Q: What does DFT-r2SCAN give for Re on amorphous ZrO2 (remark: a learned potential made the glass; this method failed a lab check: effective work function on HfO₂)?
A: The EWF is 4.30 eV.

Q: What does DFT-r2SCAN give for Rh3Si on top of a-HfO2 (remark: a learned potential made the glass; this method failed a lab check: effective work function on HfO₂)?
A: The EWF is 4.54 eV.

Task: estimate the DFT-r2SCAN result for Lu3Tc on top of a-ZrO2 (remark: a learned potential made the glass; this method failed a lab check: effective work function on HfO₂).
Answer: EWF 3.58 eV

Task: estimate the DFT-r2SCAN result for Zr3Sr on amorphous SiO2 (remark: a learned potential made the glass).
Answer: EWF 2.92 eV, Φm,vac (separated metal slab) 2.42 eV and unrelaxed interfacial separation energy per unit area 2.70 J/m^2

Q: What does DFT-r2SCAN give for RuY on top of a-Al2O3 (remark: a learned potential made the glass; this method failed a lab check: effective work function on HfO₂)?
A: The EWF is 3.30 eV.

Q: What does DFT-r2SCAN give for Ir3Nb on amorphous SiO2 (remark: a learned potential made the glass)?
A: The EWF is 4.48 eV, the Φm,vac (separated metal slab) is 4.58 eV and the unrelaxed interfacial separation energy per unit area is 1.02 J/m^2.

Task: estimate the DFT-r2SCAN result for Ti3Pt on top of a-HfO2 (remark: a learned potential made the glass; this method failed a lab check: effective work function on HfO₂).
Answer: EWF 3.64 eV

Q: What does DFT-r2SCAN give for Sb on top of a-Al2O3 (remark: a learned potential made the glass; this method failed a lab check: effective work function on HfO₂)?
A: The EWF is 4.40 eV.